With r2SCAN+rVV10, we obtain for an uncharged 180° domain wall in an SnS-type monolayer of SiS (started between two rows, two walls per 10 cells) (remark: not checked against measurements; the wall may be at a saddle, and functionals differ widely) a wall energy (negative if stripes are preferred) of 196.69 meV/Å, a wall width (from the steepest gradient between rows) of 1.6 Å and a peak polar displacement between the walls as a share of the uniform layer's of 1.14.